Simulation summary

When elemental ruthenium (Ru) [Fm-3m] (in uniaxial strain normal to (111), lateral lattice held) is calculated with DFT (r2SCAN) (remark: run without spin, though a magnetic state lies lower at the highest stress), the distance between the Ru-Ru neighbours that the load stretches most (at 0% tensile strain) is 2.676 Å, the distance between the Ru-Ru neighbours that the load stretches most (at 1.2% tensile strain) is 2.698 Å and the distance between the Ru-Ru neighbours that the load stretches most (at 3% tensile strain) is 2.730 Å. We ran optB86b-vdW on r2SCAN geometries on a Nb atom occupying a Ti lattice site in pentatitanium trisilicide (Ti5Si3) [P63/mcm] (the lowest of the inequivalent sites) (remark: not checked against measurements) and found that its solution energy (against bulk Nb and bulk Ti) is 0.26 eV. When interstitial O next to a vacancy of Ru in RuAl [Pm-3m] (in a hole beside the vacant site) is calculated with DFT (r2SCAN), the relaxation volume (216-site supercell) is 5.7 Å³, the distance from the defect atom to the nearest Al atom is 1.78 Å, the distance from the O defect atom to the center of the vacant site is 2.05 Å and the Bader charge of the O defect atom is -1.48 e. When Br interstitial migration in palladium (Pd) [Fm-3m] is calculated with DFT (r2SCAN) (remark: not checked against measurements; run without spin, though r2SCAN would give the crystal moments; the small cell strains the interstitial, raising its energy; the small cell strains the saddle, raising its energy; the barrier differs much at the rougher settings that chose the path), the migration barrier for diffusion in three dimensions (without zero-point energy) is 0.43 eV and the migration barrier for diffusion in three dimensions (with zero-point energy) is 0.41 eV. We ran r2SCAN on r2SCAN+rVV10 geometries on a surface Co atom (bonded to 9 Co, and to Cl and Si of the adsorbate; 0.1 Å above the adsorbate-free surface's top heavy atom; one of 2 alike) beside the adsorbed product of the step SiCl4 → SiCl3* + Cl* on pristine Co(0001) (coverage 1.19 per nm²) (remark: the product may have lower forms) and found that its Bader charge of Co (ground state) is 0.10 e, its Bader charge of Co (with the core hole, counting its charge) is -0.01 e, its local spin moment of Co (ground state) is 1.82 μB and its local spin moment of Co (with the core hole) is 0.52 μB. When Be at an interstitial site in tantalum(III) nitride (TaN) [P-6m2] is calculated with DFT (r2SCAN) (remark: not checked against measurements), the solution energy (against bulk Be) is 3.26 eV. When an In vacancy near the interface of Al2O3 on As-terminated In0.5Ga0.5As(001) (8.4 Å into the In0.5Ga0.5As from interface 2, the lower As-terminated (001) face of In0.5Ga0.5As against Al2O3, at a site bonded to 4 As) is calculated with HISS (remark: one site in one model; a metastable level in HSE06; the defect moves or rebonds away from this site; not converged with the cell's size; a broken-symmetry spin state; the same calculation in HSE06 missed its lab check), the transition level above valence band of In0.5Ga0.5As (+1/-1) is 0.57 eV. When a vanadium atom occupying a La lattice site in hexagonal lanthanum sesquioxide [P-3m1] (charge 0, spin 1, about C3v symmetry, nucleus: La with 7 O at 2.36 to 2.75 Å, 3.93 Å from the atom with the most spin, mean of 6 alike) is calculated with hybrid DFT (HSE06) (remark: hardly checked against measurements for such a metal; the isotropic part lacks core polarization), the principal ¹³⁹La hyperfine value (smallest in size) is -1.43 MHz, the principal ¹³⁹La hyperfine value (middle in size) is -1.66 MHz and the principal ¹³⁹La hyperfine value (largest in size) is -2.19 MHz. When a neutral In atom on Ga's site in clean GaAs(001)-c(4×4)β, strained by +3.0% in its plane (1.35 nm² cell) is calculated with r2SCAN+rVV10 (remark: this method missed its lab check), the segregation energy from the ninth atomic layer to the third atomic layer (negative if favourable) is -0.26 eV, the segregation energy from the ninth atomic layer to the fifth atomic layer (negative if favourable) is -0.06 eV and the segregation energy from the ninth atomic layer to the seventh atomic layer (negative if favourable) is -0.06 eV. When the vapor-phase ligand metathesis of Co(CH2CHCH2)(CO)3 with BCl3 giving CoCl(CO)3 and BCl2CH2CHCH2 is calculated with r2SCAN-D4//ωB97X-D3(BJ) (remark: not checked against measurements; part of the path wasn't followed, so the barrier may be higher), the transition-state enthalpy at 298 K (relative to the separated reactants, singlet path, step 1 of 2) is 99.5 kJ/mol. When N on O's site next to Ta on Hf's site in monoclinic HfO2 [P21/c] (charge +1, spin 1/2, on the O site with 3 Hf at a mean 2.08 Å, about C1 symmetry, nucleus: Ta with 6 O at 1.94 to 2.17 Å and 1 N at 2.02 Å, part of the defect, 2.02 Å from the atom with the most spin) is calculated with DD-PBE0 on HSE06 geometries (remark: transition-metal guests' couplings missed their lab check; this charge is never the stable one; the isotropic part lacks core polarization), the axial ¹⁸¹Ta hyperfine coupling b (A∥ = a + 2b) is -3.31 MHz. When a Zn atom (bonded to 5 O; 3.89 Å from the defect) at interstitial H (charge +1; as a hydroxyl; nearest metals Ga at 2.6 Å, In at 2.7 Å, In at 2.7 Å, Ga at 3.0 Å and Zn at 3.4 Å) in InGaZnO4 in the amorphous state is calculated with DFT (r2SCAN) (remark: such values missed their lab check; a learned potential made the glass; includes a lasting rearrangement of the glass), the quadrupole coupling C_Q of ⁶⁷Zn is 20.5 MHz and the field-gradient asymmetry η is 0.50. We ran TASK on phosphorus in place of carbon close to where SiO2 meets the polar surfaces of the 4H polytype of SiC (1.2 Å into the 4H-SiC from interface 1, the Si face, (0001), of 4H-SiC against SiO2, at a site bonded to 4 Si) (remark: one site in one model; shallow levels aren't counted) and found that its stable charge across the gap of 4H-SiC is 1 e. We ran transition-state theory on PBEsol on a single adatom of Co on Cu(100) with one quarter of its top-layer sites taken by W (remark: not checked against measurements; a lower site may have been missed; the adatom is metastable, as it's lower once it enters or rearranges the surface; the adatom is partly embedded, or the surface buckles under it; probably depends on the cell's size; the added element's arrangement is assumed; the prefactor is assumed, and may be tenfold off) and found that its rate per path of hopping in the second easiest direction (25 °C) is 50 s⁻¹, its rate per path of hopping in the second easiest direction (100 °C) is 7800 s⁻¹, its rate per path of hopping in the second easiest direction (250 °C) is 2.5e+06 s⁻¹ and its rate per path of hopping in the second easiest direction (400 °C) is 6e+07 s⁻¹. When polar orthorhombic (Pca21) ZrO2 with Sn on 6.25% of the cation sites ((111) film at -2% biaxial strain, one quasi-random Zr30Sn2O64 cell) is calculated with r2SCAN+rVV10, the mean Bader charge of Sn is 2.61 e, the mean Bader charge of Zr is 2.69 e and the mean Bader charge of O is -1.34 e. When P in the Σ11 (113) symmetric grain boundary with a [1-10] tilt axis in bcc Mo (substituting for Mo, 3.04 solute atoms per nm²) is calculated with LAK + Landauer transport (remark: the same calculation in r2SCAN missed its lab check on pure metals' clean boundaries; may not be converged), the specific resistance added to the clean boundary's is 0.288 fΩ m², the specific resistance is 1.20 fΩ m², the mean electron reflection probability is 58.5 % and the Landauer conductance per area is 0.4882 ×10¹⁵ S/m². When an O atom (neighbours Zn at 1.91 Å (which has 4 O), Zn at 1.95 Å (4 O), Zn at 2.00 Å (4 O), Ga at 2.08 Å (5 O)) in non-crystalline Ga-Zn oxide of metal composition Ga:Zn = 1:5 (defect-free, quenched sample 1, 1 eV broadening, energy scale calibrated to ZnO's measured peak) is calculated with r2SCAN with half a core hole (remark: not checked against measurements; a learned potential made the glass), the peak cross-section of the O K-edge absorption (1st of 2 peaks) is 1.04 Mb and the peak cross-section of the O K-edge absorption (2nd of 2 peaks) is 1.09 Mb. When the aqueous conversion of [Ba(C3H2O4)(H2O)8] (tricapped trigonal prismatic, singlet, ligand bound by 1 carboxyl O) to [Ba(C3H2O4)(H2O)6] (dodecahedral, singlet, ligand bound by 2 carboxyl O) (balanced by liquid water; ligand, in any protonation state: malonate) is calculated with ωB97M-V/SMD//B3LYP-D4 with no outer waters (remark: not checked against measurements), the standard Gibbs energy change at 25 °C is -21.1 kJ/mol. We ran r2SCAN+rVV10 on rev-vdW-DF2 geometries on an ordered monolayer of the carboxylic acid C7H6O2 (R-COOH → RCOO* + H*, R = phenyl, H* on a surface anion) on clean RuO2(110) surface (3.4 molecules per nm², 2 per cell) (remark: this kind of calculation missed its lab check; r2SCAN+rVV10's magnetism here may be an artefact; such changes were mostly too negative; without spin, though the layer may be magnetic) and found that its change in work function on coating is -1.01 eV. When the reaction SiH2(g) + CH3* → CH2(SiH3)* (insertion in a surface bond) at a surface Si atom on otherwise H-covered 4H-SiC(11-20) (a neighbouring C bears H, 1.07 nm² cell) is calculated with r2SCAN+rVV10 (remark: not checked against measurements), the activation barrier (from the adsorbed state) is 0.65 eV, the transition-state energy (relative to the separated reactants) is 0.17 eV and the reverse barrier is 2.94 eV. We ran hybrid DFT (HSE06) on oxygen vacancy near the Al2SiO5/GaN(0001) interface (0.8 Å into the amorphous Al2SiO5 from interface 1, the Ga face, (0001), of GaN against Al2SiO5, at a site bonded to 2 Al + 1 Ga) (remark: one site in one model) and found that its net spin moment (charge state +2) is 0.00 μB and its shortest distance across the vacancy, Ga-Al (charge state +2) is 4.04 Å. When one triplet O2 molecule in SnO2 in the amorphous state (at one cell's lowest site, centred 2.16 Å from the nearest atom of the undisturbed glass, closest contact O to O 2.27 Å) is calculated with rev-vdW-DF2 on r2SCAN+rVV10 geometries (remark: not checked against measurements; a learned potential made the glass; the search can miss sites where the gas takes an electron or reacts), the solution energy (from the free gas, negative if bound) is 1.88 eV. We ran rev-vdW-DF2 on an ordered monolayer of C6H6O (R-OH → RO* + H*, R = phenyl, H* on a surface anion) on bare anatase TiO2(101) (5.17 molecules per nm², 2 per cell) (remark: this kind of calculation missed its lab check; such changes were mostly too negative) and found that its change in work function on coating (the step in the vacuum level, with no band bending) is -1.68 eV. When Ca/Nb co-doped rocksalt GaN with 33.3% Ca and 16.7% Nb on the cation sites (stress-free, one quasi-random Ga24Ca16Nb8N48 cell) is calculated with DFT (LDA) (remark: the same calculation in r2SCAN+rVV10 missed its lab check), the energy relative to the wurtzite phase is 84.3 meV per formula unit. When CH3* on Al-terminated Al3Ta(110) precovered by C2H5* at 2.9 nm⁻² (1.4 nm² cell) is calculated with rev-vdW-DF2, the net Bader charge on the adsorbate is -0.71 e, the work function change on adsorption is 0.09 eV and the highest harmonic wavenumber of the adsorbate is 3002 cm-1. When O vacancy with added N near the amorphous Al2O3/amorphous InGaZn4O7 interface (2.2 Å into the amorphous InGaZn4O7 from interface 1) is calculated with TASK (remark: one site in one model; one charge is only metastable; the glass itself may hold the carrier; the defect moves or rebonds away from this site; includes a wider rearrangement of the stack; the same calculation in HSE06 missed its lab check), the transition level above valence band of amorphous InGaZn4O7 (+4/+3) is -0.28 eV. We ran hybrid DFT (HSE06) on the Sc-N pair (Sc_Ga–N_i) in gallium mononitride (GaN) (in its lowest form at each charge) (remark: it may have changed its form; not checked against measurements) and found that its transition level above the valence band top at -2% biaxial strain in the (001) plane (0/-1) is 2.194 eV. When Mn_4/ML-MoTe2 (ML = monolayer) (lowest heaped or upright form) is calculated with r2SCAN+rVV10, the shortest Mn-Mn distance within the cluster is 2.64 Å, the shortest distance to a surface Te atom is 2.74 Å, the net Bader charge on the cluster is 1.10 e, the net Hirshfeld spin moment on the cluster is 8.6 μB and the adhesion energy against the free cluster frozen in this shape (positive if bound) is 2.19 eV. When the band of the C-C stretch of C bonded to three C and Ru (mixed with the antisymmetric deformation of CH3 bonded to C; one mode per cell) at the reacting site after the step Ru(dmbd)(CO)3 → Ru(dmbd)(CO)2* + CO* (dmbd = 2,3-dimethylbutadiene) on bare W(110) surface (1.1 nm² cell) is calculated with r2SCAN+rVV10 (remark: such values missed their lab check in r2SCAN+rVV10; the product may have lower forms), the harmonic wavenumber is 1421 cm-1. When the aqueous oxidation of the Si-Ge bond of Si(OH)-Ge at a corner of a ten-atom cage cut from silicon and capped with H, as on a (111) face, with Si elsewhere (a cluster model of SiGe) by peracetic acid (3 further explicit waters, etchant at 1 mol/L, multistep oxidation) is calculated with PBE0-D3(BJ)/SMD//B3LYP-D4 (remark: this method missed its lab check), the Gibbs energy of the reactant complex relative to the separated reactants (25 °C) is 12.2 kJ/mol, the Gibbs energy of the first transition state relative to the separated reactants (Si-O forms and H transfer, 25 °C) is 71.6 kJ/mol, the Gibbs energy of the intermediate relative to the separated reactants (adduct, 25 °C) is 67.7 kJ/mol, the Gibbs energy of the second transition state relative to the separated reactants (Ge-O forms, Si-Ge breaks and O-O breaks, 25 °C) is 80.4 kJ/mol and the Gibbs energy of the product complex relative to the separated reactants (25 °C) is -401.5 kJ/mol. When the band of the O-H stretch of hydrogen-bonded OH bonded to Hf and Si (one mode per cell) at the reacting site before the step O-HfBr3* + H2S → O-HfBr2(SH)* + HBr (earlier: HfBr4 binds at O-H and loses Br as HBr) on α-cristobalite SiO2(101) with 4.9 single silanols per nm² (1.6 nm² cell) is calculated with r2SCAN+rVV10 (remark: such values missed their lab check in r2SCAN+rVV10; rough for a hydrogen-bonded group), the anharmonic wavenumber (Morse estimate) is 3296 cm-1. When Co on Al's site in rhombohedral LaAlO3 [R-3c] (net spin 1 μB at charge +1 and 0 μB at charge 0) is calculated with DD-r2SCAN (remark: a lower electronic state was found), the mass-weighted displacement ΔQ between the charge states (+1/0) is 1.36 amu^½ Å and the largest displacement of an atom between the charge states (+1/0) is 0.05 Å.